{"compound": "Al1 Fe3 Si5 Ta3(114) slab", "space_group": "#71", "method": "DFT-r2SCAN", "surface energy [J/m²]": 2.42}